Simulation summary

Task: estimate the RPBE + harmonic transition-state theory on rescaled r2SCAN geometries and vibrations result for P migration by the interstitial mechanism in W in Im-3m (under 1 bar each of PH3 and H2, as if the solution stayed dilute and no compound formed) (remark: not checked against measurements; the barrier differs much at the rougher settings that chose the path).
Answer: log10 of the permeability in atoms/(m s) (100 °C) -57.0, log10 of the permeability in atoms/(m s) (400 °C) -21.7 and log10 of the permeability in atoms/(m s) (800 °C) -5.2

Task: estimate the PBEsol + harmonic transition-state theory on rescaled r2SCAN geometries and vibrations result for interstitial N diffusion in TiSi$_2$ (titanium disilicide) in Fddd (a shortest and c longest, fastest direction ∥ [010], NH$_3$ and H$_2$ partial pressures of 1 bar each, dilute-solution approximation, neglecting compound formation) (remark: not checked against measurements).
Answer: log10 of the permeability in atoms/(m s) (100 °C) -6.8, log10 of the permeability in atoms/(m s) (400 °C) 6.8 and log10 of the permeability in atoms/(m s) (800 °C) 13.3

Task: estimate the r2SCAN + harmonic transition-state theory result for interstitial P diffusion in Ru (ruthenium metal) in P6$_3$/mmc (fastest diffusion direction [001], 1 bar P2, dilute limit assumed, compound formation neglected) (remark: not checked against measurements; the small cell strains the interstitial, raising its energy; the small cell strains the saddle, raising its energy).
Answer: log10 of the permeability in atoms/(m s) (100 °C) -28.3, log10 of the permeability in atoms/(m s) (400 °C) -8.0 and log10 of the permeability in atoms/(m s) (800 °C) 1.5

Q: What does r2SCAN + harmonic transition-state theory give for H migration by the interstitial mechanism in Ta in Im-3m (no tunneling, under 1 bar of H2, as if the solution stayed dilute and no compound formed) (remark: this method missed its lab check on activation energies; beyond the dilute limit, so only a formal value)?
A: The log10 of the permeability in atoms/(m s) (100 °C) is 22.7, the log10 of the permeability in atoms/(m s) (400 °C) is 21.1 and the log10 of the permeability in atoms/(m s) (800 °C) is 20.4.

Task: estimate the r2SCAN+rVV10 + harmonic transition-state theory on rescaled r2SCAN geometries and vibrations result for interstitial Cl diffusion in Mo$_3$Al in Pm$\bar{3}$n (p(Cl$_2$) = 1 bar, dilute-solution approximation, compound formation neglected) (remark: not checked against measurements).
Answer: log10 of the permeability in atoms/(m s) (100 °C) -72.2, log10 of the permeability in atoms/(m s) (400 °C) -32.2 and log10 of the permeability in atoms/(m s) (800 °C) -13.6

Q: What does RPBE + harmonic transition-state theory on rescaled r2SCAN geometries and vibrations give for O migration by the interstitial mechanism in Ti5Si3 in P63/mcm (in the fastest direction, along [001], under 1 bar each of H2O and H2, as if the solution stayed dilute and no compound formed) (remark: not checked against measurements; beyond the dilute limit, so only a formal value)?
A: The log10 of the permeability in atoms/(m s) (100 °C) is 25.2, the log10 of the permeability in atoms/(m s) (400 °C) is 22.7 and the log10 of the permeability in atoms/(m s) (800 °C) is 21.7.

Q: What does PBEsol + harmonic transition-state theory on rescaled r2SCAN geometries and vibrations give for interstitial P diffusion in IrAl in Pm$\bar{3}$m (in 1 bar PH$_3$ + 1 bar H$_2$, dilute limit assumed, compound phases excluded) (remark: not checked against measurements; the real crystal is probably full of vacancies, unlike this ideal one; the small cell strains the interstitial, raising its energy; the small cell strains the saddle, raising its energy)?
A: The log10 of the permeability in atoms/(m s) (100 °C) is -70.2, the log10 of the permeability in atoms/(m s) (400 °C) is -28.6 and the log10 of the permeability in atoms/(m s) (800 °C) is -9.2.

Q: What does r2SCAN + harmonic transition-state theory give for interstitial He diffusion in Ir (iridium) in Fm$\bar{3}$m (He partial pressure 1 bar, ideal dilute solution model, compounds not considered) (remark: not checked against measurements)?
A: The log10 of the permeability in atoms/(m s) (100 °C) is -76.2, the log10 of the permeability in atoms/(m s) (400 °C) is -34.9 and the log10 of the permeability in atoms/(m s) (800 °C) is -15.9.

Q: What does RPBE + harmonic transition-state theory on rescaled r2SCAN geometries and vibrations give for interstitial C diffusion in Ni$_2$Al$_3$ in P$\bar{3}$m1 (fast-diffusion direction, which lies in the (001) plane, CH$_4$/H$_2$ atmosphere at 1 bar per gas, dilute-limit model excluding compound formation) (remark: not checked against measurements)?
A: The log10 of the permeability in atoms/(m s) (100 °C) is -29.0, the log10 of the permeability in atoms/(m s) (400 °C) is -3.7 and the log10 of the permeability in atoms/(m s) (800 °C) is 8.3.

Task: estimate the RPBE + harmonic transition-state theory on rescaled r2SCAN geometries and vibrations result for interstitial H diffusion in Pt (platinum) in Fm$\bar{3}$m (1 × 10⁵ Pa H$_2$, excl. tunneling, ideal dilute solution assumed with no compound forming) (remark: the same calculation in r2SCAN missed its lab check on activation energies; run without spin, though r2SCAN would give the crystal moments; rough, as the barrier is comparable to kT).
Answer: log10 of the permeability in atoms/(m s) (100 °C) 9.7, log10 of the permeability in atoms/(m s) (400 °C) 14.0 and log10 of the permeability in atoms/(m s) (800 °C) 16.0

Q: What does r2SCAN+rVV10 + harmonic transition-state theory on rescaled r2SCAN geometries and vibrations give for interstitial O diffusion in AuAl$_2$ (purple gold) in Fm$\bar{3}$m (p(O$_2$) = 1 bar, dilute-solution approximation, compound formation neglected) (remark: not checked against measurements; beyond the dilute limit, so only a formal value)?
A: The log10 of the permeability in atoms/(m s) (100 °C) is 39.9, the log10 of the permeability in atoms/(m s) (400 °C) is 30.1 and the log10 of the permeability in atoms/(m s) (800 °C) is 25.7.

Q: What does r2SCAN + harmonic transition-state theory give for S migration by the interstitial mechanism in Al3Sc in Pm-3m (under 1 bar each of H2S and H2, as if the solution stayed dilute and no compound formed) (remark: not checked against measurements)?
A: The log10 of the permeability in atoms/(m s) (100 °C) is -22.6, the log10 of the permeability in atoms/(m s) (400 °C) is -3.7 and the log10 of the permeability in atoms/(m s) (800 °C) is 5.3.

Q: What does PBEsol + harmonic transition-state theory on rescaled r2SCAN geometries and vibrations give for interstitial O diffusion in Au (gold) in Fm$\bar{3}$m (p(O$_2$) = 1 bar, dilute-solution approximation, compound formation neglected) (remark: the same calculation in r2SCAN missed its lab check on diffusivities)?
A: The log10 of the permeability in atoms/(m s) (100 °C) is -7.6, the log10 of the permeability in atoms/(m s) (400 °C) is 3.9 and the log10 of the permeability in atoms/(m s) (800 °C) is 9.4.

Q: What does RPBE + harmonic transition-state theory on rescaled r2SCAN geometries and vibrations give for interstitial H diffusion in TiAl (titanium monoaluminide) in P4/mmm (tunnelling ignored, direction of most rapid transport, along the (001) planes, exposed to 1 bar of H$_2$ gas, dilute limit assumed, formation of compounds disregarded) (remark: not checked against measurements; run without spin, though r2SCAN would give the crystal moments)?
A: The log10 of the permeability in atoms/(m s) (100 °C) is 11.1, the log10 of the permeability in atoms/(m s) (400 °C) is 14.7 and the log10 of the permeability in atoms/(m s) (800 °C) is 16.3.

Q: What does RPBE + harmonic transition-state theory on rescaled r2SCAN geometries and vibrations give for F migration by the interstitial mechanism in Ni2Si in Pnma (in the fastest direction, along [010], under 1 bar of F2, as if the solution stayed dilute and no compound formed) (remark: not checked against measurements)?
A: The log10 of the permeability in atoms/(m s) (100 °C) is -3.5, the log10 of the permeability in atoms/(m s) (400 °C) is 5.9 and the log10 of the permeability in atoms/(m s) (800 °C) is 10.3.

Q: What does RPBE + harmonic transition-state theory on rescaled r2SCAN geometries and vibrations give for interstitial H diffusion in NiSi (nickel monosilicide) in Pnma (over-barrier hopping only, along [010], where transport is fastest, 1 bar H$_2$ atmosphere, treated as an ideal dilute solution without compound formation) (remark: not checked against measurements)?
A: The log10 of the permeability in atoms/(m s) (100 °C) is 0.2, the log10 of the permeability in atoms/(m s) (400 °C) is 8.7 and the log10 of the permeability in atoms/(m s) (800 °C) is 12.7.

Q: What does PBEsol + harmonic transition-state theory on rescaled r2SCAN geometries and vibrations give for interstitial F diffusion in IrO$_2$ (iridium dioxide) in P4$_2$/mnm (HF/H$_2$ atmosphere with 1 bar of each gas, along the fastest direction [001], extrapolated from the dilute regime assuming no compound forms) (remark: not checked against measurements)?
A: The log10 of the permeability in atoms/(m s) (100 °C) is -48.2, the log10 of the permeability in atoms/(m s) (400 °C) is -18.7 and the log10 of the permeability in atoms/(m s) (800 °C) is -4.9.

Q: What does r2SCAN + harmonic transition-state theory give for interstitial B diffusion in RhSi (rhodium monosilicide) in Pnma (B$_2$H$_6$/H$_2$ atmosphere with 1 bar of each gas, along the fastest direction [100], extrapolated from the dilute regime assuming no compound forms) (remark: not checked against measurements; beyond the dilute limit, so only a formal value)?
A: The log10 of the permeability in atoms/(m s) (800 °C) is 17.3.

Q: What does r2SCAN + harmonic transition-state theory give for interstitial N diffusion in RuAl (ruthenium monoaluminide) in Pm$\bar{3}$m (in 1 bar NH$_3$ + 1 bar H$_2$, dilute limit assumed, compound phases excluded) (remark: not checked against measurements)?
A: The log10 of the permeability in atoms/(m s) (100 °C) is -18.6, the log10 of the permeability in atoms/(m s) (400 °C) is 0.3 and the log10 of the permeability in atoms/(m s) (800 °C) is 9.3.

Q: What does r2SCAN+rVV10 + harmonic transition-state theory on rescaled r2SCAN geometries and vibrations give for interstitial F diffusion in HfN (hafnium mononitride) in Fm$\bar{3}$m (in 1 bar HF + 1 bar H$_2$, dilute limit assumed, compound phases excluded) (remark: not checked against measurements)?
A: The log10 of the permeability in atoms/(m s) (100 °C) is -46.0, the log10 of the permeability in atoms/(m s) (400 °C) is -17.7 and the log10 of the permeability in atoms/(m s) (800 °C) is -4.5.

Q: What does PBEsol + harmonic transition-state theory on rescaled RPBE geometries and vibrations give for interstitial N diffusion in Co (cobalt metal) in Fm$\bar{3}$m (ferromagnetic, 1 bar N$_2$, assuming a dilute solution and no compound formation) (remark: the same calculation in RPBE missed its lab check on diffusivities)?
A: The log10 of the permeability in atoms/(m s) (400 °C) is 7.7 and the log10 of the permeability in atoms/(m s) (800 °C) is 11.7.

Task: estimate the RPBE + harmonic transition-state theory on rescaled r2SCAN geometries and vibrations result for interstitial Cl diffusion in PtAl$_2$ (platinum dialuminide) in Fm$\bar{3}$m (p(Cl$_2$) = 1 bar, dilute-solution approximation, compound formation neglected) (remark: not checked against measurements; a lower, broken-up form of the interstitial isn't counted; an unconverged hop may be higher; the barrier differs much at the rougher settings that chose the path).
Answer: log10 of the permeability in atoms/(m s) (100 °C) -19.4, log10 of the permeability in atoms/(m s) (400 °C) -2.6 and log10 of the permeability in atoms/(m s) (800 °C) 5.2

Task: estimate the r2SCAN+rVV10 + harmonic transition-state theory on rescaled r2SCAN geometries and vibrations result for B migration by the interstitial mechanism in Ni3Si in Pm-3m (under 1 bar each of B2H6 and H2, as if the solution stayed dilute and no compound formed) (remark: not checked against measurements).
Answer: log10 of the permeability in atoms/(m s) (100 °C) -3.5

Q: What does r2SCAN+rVV10 + harmonic transition-state theory on rescaled r2SCAN geometries and vibrations give for He migration by the interstitial mechanism in TiN in Fm-3m (under 1 bar of He, as if the solution stayed dilute and no compound formed) (remark: not checked against measurements)?
A: The log10 of the permeability in atoms/(m s) (100 °C) is -64.3, the log10 of the permeability in atoms/(m s) (400 °C) is -28.4 and the log10 of the permeability in atoms/(m s) (800 °C) is -11.8.

Q: What does r2SCAN+rVV10 + harmonic transition-state theory on rescaled r2SCAN geometries and vibrations give for interstitial C diffusion in Cu (copper) in Fm$\bar{3}$m (in 1 bar CH$_4$ + 1 bar H$_2$, dilute limit assumed, compound phases excluded) (remark: the same calculation in r2SCAN missed its lab check on diffusivities)?
A: The log10 of the permeability in atoms/(m s) (100 °C) is -34.5, the log10 of the permeability in atoms/(m s) (400 °C) is -6.4 and the log10 of the permeability in atoms/(m s) (800 °C) is 6.9.

Task: estimate the RPBE + harmonic transition-state theory on rescaled r2SCAN geometries and vibrations result for H migration by the interstitial mechanism in ZrN in Fm-3m (no tunneling, under 1 bar of H2, as if the solution stayed dilute and no compound formed) (remark: not checked against measurements).
Answer: log10 of the permeability in atoms/(m s) (100 °C) -18.3, log10 of the permeability in atoms/(m s) (400 °C) -1.3 and log10 of the permeability in atoms/(m s) (800 °C) 6.6

Task: estimate the r2SCAN+rVV10 + harmonic transition-state theory on rescaled r2SCAN geometries and vibrations result for interstitial F diffusion in Ti$_2$N (dititanium nitride) in P4$_2$/mnm (HF/H$_2$ atmosphere with 1 bar of each gas, along the fastest direction [001], extrapolated from the dilute regime assuming no compound forms) (remark: not checked against measurements).
Answer: log10 of the permeability in atoms/(m s) (400 °C) 17.6 and log10 of the permeability in atoms/(m s) (800 °C) 17.6

Q: What does RPBE + harmonic transition-state theory on rescaled r2SCAN geometries and vibrations give for interstitial F diffusion in CoSi (cobalt monosilicide) in P2$_1$3 (in 1 bar HF + 1 bar H$_2$, dilute limit assumed, compound phases excluded) (remark: not checked against measurements)?
A: The log10 of the permeability in atoms/(m s) (100 °C) is -64.7, the log10 of the permeability in atoms/(m s) (400 °C) is -27.8 and the log10 of the permeability in atoms/(m s) (800 °C) is -10.6.

Q: What does RPBE + harmonic transition-state theory on rescaled r2SCAN geometries and vibrations give for interstitial B diffusion in Al (aluminium) in Fm$\bar{3}$m (in 1 bar B$_2$H$_6$ + 1 bar H$_2$, dilute limit assumed, compound phases excluded) (remark: the same calculation in r2SCAN missed its lab check on diffusivities; beyond the dilute limit, so only a formal value)?
A: The log10 of the permeability in atoms/(m s) (800 °C) is 18.0.

Q: What does PBEsol + harmonic transition-state theory on rescaled r2SCAN geometries and vibrations give for interstitial F diffusion in RuSi (ruthenium monosilicide) in Pm$\bar{3}$m (p(F$_2$) = 1 bar, dilute-solution approximation, compound formation neglected) (remark: not checked against measurements)?
A: The log10 of the permeability in atoms/(m s) (100 °C) is -24.5, the log10 of the permeability in atoms/(m s) (400 °C) is -5.4 and the log10 of the permeability in atoms/(m s) (800 °C) is 3.4.

Task: estimate the r2SCAN+rVV10 + harmonic transition-state theory on rescaled r2SCAN geometries and vibrations result for interstitial N diffusion in IrSi (iridium monosilicide) in Pnma (NH$_3$/H$_2$ atmosphere with 1 bar of each gas, along the fastest direction [010], extrapolated from the dilute regime assuming no compound forms) (remark: not checked against measurements; reaching this path from the most stable site may cost more).
Answer: log10 of the permeability in atoms/(m s) (100 °C) -24.9, log10 of the permeability in atoms/(m s) (400 °C) -3.4 and log10 of the permeability in atoms/(m s) (800 °C) 6.7

Task: estimate the PBEsol + harmonic transition-state theory on rescaled r2SCAN geometries and vibrations result for interstitial Cl diffusion in CuAl$_2$ (copper dialuminide) in I4/mcm (fastest diffusion direction [001], 1 bar Cl$_2$, dilute limit assumed, compound formation neglected) (remark: not checked against measurements).
Answer: log10 of the permeability in atoms/(m s) (100 °C) -9.7, log10 of the permeability in atoms/(m s) (400 °C) 2.5 and log10 of the permeability in atoms/(m s) (800 °C) 8.2